First-principles data

Co6Al5Ga3 (#6) was studied in N12 (remark: doubtful: it includes the strain energy of another functional's geometry), where its Co3Ga4–Co3Al4 mixing energy (R-3m endmembers as reference) equals -2.367 meV/atom.
Within N12, Co6Al7Ga (Pm) (remark: doubtful: it includes the strain energy of another functional's geometry) is found to have a Co3Ga4–Co3Al4 mixing energy (R-3m endmembers as reference) of -2.426 meV/atom.